Calculated properties

PBE0-D3(BJ)//ωB97X-D3(BJ) gives the reactant complex of the gas-phase protolysis HfF4 + (CH3)2NNH2 → Hf(CH3N(CH3)NH)F3 + HF (singlet) (remark: not checked against measurements) a ΔH(298 K) relative to separated reactants of -106.8 kJ/mol.

r2SCAN predicts that the substitutional-interstitial Mn-N pair (Mn on the Mo site) in Mo (molybdenum) (Im-3m) (108-site supercell, pair separation 2.16 Å, 4 common host neighbors, N coordinated by 5 Mo) (remark: the functionals find different magnetic states; this functional magnetizes the host in some of these cells, perhaps spuriously) has a magnetic moment on the Mn atom of 3.52 μ_B and a magnetic moment on the N atom of 0.02 μ_B.

r²SCAN+rVV10 gives a 3-atom ruthenium cluster on the α-cristobalite SiO2(101) surface functionalized with 4.9 NH2 groups per nm² (remark: the surface is metastable, as it has a lower form; this method missed its lab check; reactions weren't searched for, so a lower one may exist) an energy of the surface-bond-breaking configuration relative to the lowest-energy intact configuration of -1.13 eV.

transition-state theory with Eckart tunneling on ωB97M-V//ωB97X-D3(BJ) predicts that the gas-phase reaction Ru(cyclo[CHCHCHCHN])(EtCp) + SiF(OSiH3)3 → Ru(cyclo[CHCHCHCHN])F + Si(OSiH3)3(cyclo[C(CH2CH3)CHCHCHCH]) (second reactant: a molecular model of a fluoride; surface modeled: silica) (remark: not checked against measurements; in ωB97M-V at 300 °C it's limited by the products' separation, so only an upper bound) has a log10 P_rxn (per collision, T = 100 °C, high-pressure limit) of -53.9, a log10 P_rxn (per collision, T = 200 °C, high-pressure limit) of -42.3, a log10 P_rxn (per collision, T = 300 °C, high-pressure limit) of -34.9 and a log10 P_rxn (per collision, T = 400 °C, high-pressure limit) of -30.0.

optB88-vdW//rev-vdW-DF2 predicts that the surface reaction SiH3CH3_ad → SiH2CH3_ad + H_ad on Si-terminated Mo3Si(110) in the presence of 17.7 coadsorbed Mo per nm² (periodic surface cell of 1.35 square nanometres) (remark: the same calculation in rev-vdW-DF2 missed its lab check on clean surfaces' barriers; an adsorbed state may be short-lived; no saddle, as the path falls straight to the products; a reactant or product has no intact minimum; further bonds break past the saddle) has a proposed-path peak energy vs. separately adsorbed products of 1.72 eV.

r²SCAN+rVV10 gives strontium and tungsten co-doped Hf0.5Zr0.5O2, monoclinic P21/c polymorph, 3.12% and 3.12% of cation sites respectively (fully relaxed, single Hf15Zr15SrWO64 SQS) (remark: not checked against measurements) a ⟨ε∞⟩ of 4.80.

LAK on r²SCAN geometries gives an O atom (bonded to 3 In at 2.03 to 2.09 Å) in amorphous In2O3 (defect-free, quenched sample 7) (remark: such values missed their lab check; a learned potential made the glass; the sign means little, as η is near 1) a NQCC C_Q for ¹⁷O of 4.17 MHz.

optB88-vdW on rev-vdW-DF2 geometries predicts that an ordered monolayer of the alcohol C10H5F17O (R-OH → RO* + ½ H2, R = 1H,1H,2H,2H-perfluorodecyl) on (100) face of bare copper (grafting density 2.63 molecules/nm², 1 per simulation cell) (remark: this kind of calculation missed its lab check; such changes were mostly too negative; noisy by about 0.05 eV) has a coating-induced work function change of -0.24 eV.